According to r2SCAN+rVV10 with HSE06 band edges, Cu(111) on ZnF2(100) (rutile structure) has an electron barrier of 1.58 eV.

At the r2SCAN with HSE06 band edges level, Cr3Si on Si(110), with segregated Ba (remark: this method failed its lab check) shows an electron barrier of 0.10 eV and a hole barrier of 1.02 eV.